{"compound": "substitutional H at the Mo site 0.1 Å below the Mo/Si-terminated (110) surface of tetragonal MoSi2", "system": "H in a side position in the vacancy, including vacancy formation", "method": "RPBE on rescaled rev-vdW-DF2 geometries", "remark": "the same calculation in rev-vdW-DF2 missed its lab check on pure metals", "substitutional formation energy of H on the Mo site relative to ½ H2(g) and bulk Mo [eV]": 1.49, "solute segregation energy (zero at the corresponding site 4.6 Å deep, negative where this site is more stable) [eV]": -2.77}
{"compound": "substitutional indium on an tantalum site in a-Ta39Al14N47", "system": "arithmetic mean over sites", "method": "PBEsol on r2SCAN geometries", "remark": "not checked against measurements; a learned potential made the glass", "substitutional formation energy referenced to bulk In and bulk Ta [eV]": 3.00}
{"compound": "substitutional H at a lattice site 2.3 Å below the stepped Mo(321) surface", "system": "H in a side position in the vacancy, including vacancy formation", "method": "RPBE on rescaled rev-vdW-DF2 geometries", "remark": "the same calculation in rev-vdW-DF2 missed its lab check on pure metals; metastable, as a structure with a displaced host atom lies over 1 eV lower", "substitutional formation energy of H on the Mo site relative to ½ H2(g) and bulk Mo [eV]": 2.58, "solute segregation energy (zero at the corresponding site 4.0 Å deep, negative where this site is more stable) [eV]": 0.05}
{"compound": "one Ir_N substitutional defect at 2.1 Å depth under the TiN(100) surface", "system": "off-site relaxation of Ir", "method": "r2SCAN+rVV10 on rescaled rev-vdW-DF2 geometries", "remark": "the same calculation in rev-vdW-DF2 missed its lab check on pure metals", "substitutional energy of Ir in place of N (Ir from bulk Ir, N to NH3 gas − 3/2 H2) [eV]": 6.70, "solute segregation energy (zero at the corresponding site 4.3 Å deep, negative where this site is more stable) [eV]": -0.58}
{"compound": "substitutional titanium on an copper site in a-Cu50Zr50", "system": "arithmetic mean over sites", "method": "PBEsol on r2SCAN geometries", "remark": "not checked against measurements; a learned potential made the glass", "substitutional formation energy referenced to bulk Ti and bulk Cu [eV]": 0.79}
{"compound": "substitutional germanium on an tungsten site in a-W50Si20N30", "system": "arithmetic mean over sites", "method": "PBEsol on r2SCAN geometries", "remark": "not checked against measurements; a learned potential made the glass", "substitutional formation energy referenced to bulk Ge and bulk W [eV]": 1.41}
{"compound": "substitutional Ir on the Si site 0.5 Å below the Si/Ti-terminated C54-TiSi2(131) surface", "system": "c > b > a cell setting, Ir does not stay on the site when relaxed", "method": "RPBE on rescaled rev-vdW-DF2 geometries", "remark": "the same calculation in rev-vdW-DF2 missed its lab check on pure metals; metastable, as a structure with a displaced host atom lies lower", "E_sub (Ir replacing Si, solid Ir and Si as references) [eV]": -0.31, "solute segregation energy (zero at the corresponding site 4.6 Å deep, negative where this site is more stable) [eV]": -1.22}
{"compound": "one rhodium atom incorporated on the iridium sublattice of IrSi at 0.8 Å below the silicon-terminated (011) face", "system": "lattice parameters b < a < c", "method": "BEEF-vdW on rescaled rev-vdW-DF2 geometries", "remark": "the same calculation in rev-vdW-DF2 missed its lab check on pure metals", "E_sub (Rh replacing Ir, solid Rh and Ir as references) [eV]": -0.33, "solute segregation energy (zero at the corresponding site 3.5 Å deep, negative where this site is more stable) [eV]": -0.02}
{"compound": "Nb in place of one Si atom 5.0 Å below the Ni/Si-terminated NiSi(010) surface", "system": "axes b < a < c", "method": "rev-vdW-DF2", "remark": "this method missed its lab check on pure metals", "E_sub (Nb replacing Si, solid Nb and Si as references) [eV]": 1.95}
{"compound": "substitutional germanium on an nickel site in a-Ni50Zr50", "system": "arithmetic mean over sites", "method": "PBEsol on r2SCAN geometries", "remark": "not checked against measurements; a learned potential made the glass; only 2 sites gave a value", "substitutional formation energy referenced to bulk Ge and bulk Ni [eV]": -0.60}
{"compound": "substitutional Pd at a lattice site 4.0 Å below the ferromagnetic Ni(111) surface", "method": "rev-vdW-DF2", "remark": "this method missed its lab check on pure metals", "Pd_Ni defect formation energy (μ_Pd from solid Pd, μ_Ni from ferromagnetic bulk Ni) [eV]": 0.27}
{"compound": "S in place of one Al atom 2.9 Å below the Al-terminated NiAl(100) surface", "method": "r2SCAN+rVV10 on rescaled rev-vdW-DF2 geometries", "remark": "the same calculation in rev-vdW-DF2 missed its lab check on pure metals; the clean slab may be magnetic; run without spin, though it may be magnetic", "E_f(S_Al) referenced to H2S(g) − H2(g) and solid Al [eV]": 2.35}
{"compound": "Zr_Ru in Ru(10-10) (site depth 3.0 Å)", "method": "rev-vdW-DF2", "remark": "this method missed its lab check on pure metals", "E_sub (Zr replacing Ru, solid Zr and Ru as references) [eV]": -0.66, "solute segregation energy (zero at the corresponding site 4.6 Å deep, negative where this site is more stable) [eV]": -0.24}
{"compound": "Mg in place of one Ti atom 0.2 Å below the Si/Ti-terminated Ti5Si3(0001) surface", "method": "rev-vdW-DF2", "remark": "this method missed its lab check on pure metals", "E_sub (Mg replacing Ti, solid Mg and Ti as references) [eV]": 0.22, "solute segregation energy (zero at the corresponding site 5.1 Å deep, negative where this site is more stable) [eV]": -1.13}
{"compound": "Ir in place of one Nb atom 0.7 Å below the Si-terminated NbSi2(10-12) surface", "method": "r2SCAN+rVV10 on rescaled rev-vdW-DF2 geometries", "remark": "the same calculation in rev-vdW-DF2 missed its lab check on pure metals", "E_sub (Ir replacing Nb, solid Ir and Nb as references) [eV]": -0.25, "solute segregation energy (zero at the corresponding site 4.1 Å deep, negative where this site is more stable) [eV]": -1.33}
{"compound": "one Zr dopant at a first-layer Rh lattice site of the Rh(110) slab", "method": "rev-vdW-DF2", "remark": "this method missed its lab check on pure metals", "E_sub (Zr replacing Rh, solid Zr and Rh as references) [eV]": -2.80, "solute segregation energy (zero at the corresponding site 5.2 Å deep, negative where this site is more stable) [eV]": -0.61}
{"compound": "RuAl(110) slab with one Hf atom substituted at the Al site 4.2 Å below its Al/Ru-terminated surface", "method": "r2SCAN+rVV10 on rescaled rev-vdW-DF2 geometries", "remark": "the same calculation in rev-vdW-DF2 missed its lab check on pure metals; the slab may have a lower magnetic state", "E_sub (Hf replacing Al, solid Hf and Al as references) [eV]": -0.40}
{"compound": "silver incorporated at one Sc lattice site 2.6 Å beneath the ScSi(010) surface (Sc-terminated)", "system": "lattice parameters c < a < b", "method": "RPBE on rescaled rev-vdW-DF2 geometries", "remark": "the same calculation in rev-vdW-DF2 missed its lab check on pure metals", "E_sub (Ag replacing Sc, solid Ag and Sc as references) [eV]": 2.38, "solute segregation energy (zero at the corresponding site 4.8 Å deep, negative where this site is more stable) [eV]": -0.02}
{"compound": "Be on Zr's site in amorphous Ru50Zr50", "system": "mean over sites", "method": "RPBE on r2SCAN geometries", "remark": "not checked against measurements; a learned potential made the glass; only 1 site gave a value", "substitutional formation energy referenced to bulk Be and bulk Zr [eV]": 1.68}
{"compound": "one iridium atom incorporated on the titanium sublattice of Al3Ti at 1.3 Å below the aluminum-terminated (110) face", "method": "RPBE on rescaled rev-vdW-DF2 geometries", "remark": "the same calculation in rev-vdW-DF2 missed its lab check on pure metals", "E_sub (Ir replacing Ti, solid Ir and Ti as references) [eV]": -0.27, "solute segregation energy (zero at the corresponding site 4.0 Å deep, negative where this site is more stable) [eV]": 0.04}
{"compound": "substitutional zirconium on an tantalum site in a-Ir45Ta55", "system": "arithmetic mean over sites", "method": "RPBE on r2SCAN geometries", "remark": "not checked against measurements; a learned potential made the glass; only 2 sites gave a value", "substitutional formation energy referenced to bulk Zr and bulk Ta [eV]": 0.37}
{"compound": "TiSi(210) slab with one Nb atom substituted at the Ti site 0.8 Å below its Si/Ti-terminated surface", "system": "b shortest, a longest axis (b < c < a)", "method": "BEEF-vdW on rescaled rev-vdW-DF2 geometries", "remark": "the same calculation in rev-vdW-DF2 missed its lab check on pure metals", "E_sub (Nb replacing Ti, solid Nb and Ti as references) [eV]": 0.16, "solute segregation energy (zero at the corresponding site 5.1 Å deep, negative where this site is more stable) [eV]": -0.05}
{"compound": "one Co dopant at a first-layer Cu lattice site of the Cu(111) slab", "method": "r2SCAN+rVV10 on rescaled rev-vdW-DF2 geometries", "remark": "the same calculation in rev-vdW-DF2 missed its lab check on pure metals", "substitutional defect formation energy E_f (μ_Co from ferromagnetic bulk Co, μ_Cu from bulk Cu) [eV]": 0.84}
{"compound": "Ti in place of one Si atom 5.3 Å below the Si-terminated ZrSi2(021) surface", "system": "axes c < a < b, Ti relaxes off the site", "method": "r2SCAN+rVV10 on rescaled rev-vdW-DF2 geometries", "remark": "the same calculation in rev-vdW-DF2 missed its lab check on pure metals", "E_sub (Ti replacing Si, solid Ti and Si as references) [eV]": 1.95}
{"compound": "Sc_W in W(100) (site depth 4.6 Å)", "method": "rev-vdW-DF2", "remark": "this method missed its lab check on pure metals", "E_sub (Sc replacing W, solid Sc and W as references) [eV]": 0.61}
{"compound": "substitutional antimony on an tantalum site in a-Ta4N", "system": "arithmetic mean over sites", "method": "DFT-r2SCAN", "remark": "not checked against measurements; a learned potential made the glass", "substitutional formation energy referenced to bulk Sb and bulk Ta [eV]": 1.40}
{"compound": "substitutional potassium on an copper site in a-Cu50Zr50", "system": "arithmetic mean over sites", "method": "PBEsol on r2SCAN geometries", "remark": "not checked against measurements; a learned potential made the glass", "substitutional formation energy referenced to bulk K and bulk Cu [eV]": 4.19}
{"compound": "one scandium atom incorporated on the molybdenum sublattice of Mo3Si at 0.6 Å below the silicon-terminated (110) face", "method": "rev-vdW-DF2", "remark": "this method missed its lab check on pure metals", "E_sub (Sc replacing Mo, solid Sc and Mo as references) [eV]": -1.37, "solute segregation energy (zero at the corresponding site 4.1 Å deep, negative where this site is more stable) [eV]": -1.26}
{"compound": "substitutional tin on an zirconium site in a-Zr41Si11N48", "system": "arithmetic mean over sites", "method": "DFT-r2SCAN", "remark": "not checked against measurements; a learned potential made the glass", "substitutional formation energy referenced to bulk Sn and bulk Zr [eV]": 4.29}
{"compound": "CoSi(100) slab with one Pd atom substituted at the Co site 0.9 Å below its Co/Si-terminated surface", "method": "r2SCAN+rVV10 on rescaled rev-vdW-DF2 geometries", "remark": "the same calculation in rev-vdW-DF2 missed its lab check on pure metals; the slab may have a lower magnetic state; the clean slab may be magnetic", "Pd_Co defect formation energy (μ_Pd from solid Pd, μ_Co from ferromagnetic bulk Co) [eV]": 0.00}
{"compound": "Rh_Ir in Ir(100) (site depth 1.8 Å)", "method": "BEEF-vdW on rescaled rev-vdW-DF2 geometries", "remark": "the same calculation in rev-vdW-DF2 missed its lab check on pure metals; the real surface reconstructs, unlike this one", "E_sub (Rh replacing Ir, solid Rh and Ir as references) [eV]": -0.04, "solute segregation energy (zero at the corresponding site 3.8 Å deep, negative where this site is more stable) [eV]": 0.03}
{"compound": "substitutional niobium on an tantalum site in a-Cu50Ta50", "system": "arithmetic mean over sites", "method": "DFT-r2SCAN", "remark": "not checked against measurements; a learned potential made the glass; only 2 sites gave a value", "substitutional formation energy referenced to bulk Nb and bulk Ta [eV]": -0.03}